Calculated properties

| formula | symmetry | case | theory | remark | surface formation energy [J/m²] |
|---|---|---|---|---|---|
| CPRu2Y (100) | Cmcm, #63 | 7.5 Å thick layer | HSE06 hybrid DFT | doubtful: it includes the strain energy of another functional's geometry | 2.27 |
| AuPd8Sn2 (001) | C2/m, #12 | 12.1 Å thick layer | r2SCAN meta-GGA | - | 1.37 |
| CuH2K (110) | C2/m, #12 | 16.6 Å thick layer | MACE-MPA-0 (machine-learned potential) | - | 0.44 |
| Hf6CN2 | P-31m | (11-20) surface, 5.6 Å film | PET-OMAD-S (machine-learned potential) | - | 2.27 |